Q: What does r²SCAN give for arsenic replacing tin in La9AlSn2 (P4/mmm, #123) (substituted fraction x = 1/4)?
A: The a is 4.991 Å, the c-axis lattice parameter is 15.00 Å, the doped-site bond distance d_avg, averaged over the 12 nearest neighbours is 3.474 Å and the change in average atomic volume is -2.048 %.

Task: estimate the r²SCAN result for Ti2MoCu (P4/mmm, #123).
Answer: average DOS within approximately ±0.2 eV of the Fermi level 0.937 states/eV per atom and average band velocity magnitude at EF 3.385 10⁵ m/s

Q: What does PBEsol+U give for CsTlZn2Sb2 (P-3m1, #164)?
A: The CBM effective mass is 0.04 m_0.

Task: estimate the HSE06 result for the (10-10) hafnium(III) nitride surface (P63/mmc, #194) (slab thickness = 5.4 Å) (remark: doubtful: it includes the strain energy of another functional's geometry).
Answer: surface energy per unit area 2.0 J/m2

Q: What does LC-ωPBE give for oxygen replacing fluorine in Ba2MgF6 (P-3m1, #164) (substituted fraction x = 1/18) (remark: doubtful)?
A: The calculated widest DOS gap near the Fermi level EF is 10.08 eV.

Task: estimate the r²SCAN result for Hf5Co2Sb (Fmmm, #69).
Answer: average DOS within approximately ±0.4 eV of the Fermi level 0.913 states/eV per atom

Q: What does LDA give for Cu2CdSiSe2Te2 (Fmm2, #42)?
A: The formation energy from the elements is -0.2 eV atom⁻¹.

Task: estimate the r2SCAN+D3(BJ)-ATM result for LaRhGe2 (Cmcm).
Answer: cell volume per atom 20 A^3/atom